crystal & case & method & C$_{Q}$(²⁵Mg) [MHz] & net unpaired spin inside the atomic Voronoi polyhedron [electrons] \\
\hline
periclase (magnesia) & Hg-for-Mg substitution, charge -1, spin 1/2, about Oh symmetry, nucleus: Mg with 6 O at 2.08 to 2.10 Å, 5.95 Å from the atom with the most spin, mean of 12 alike & PBEsol on HSE06 geometries & -0.75 & 0.002 \\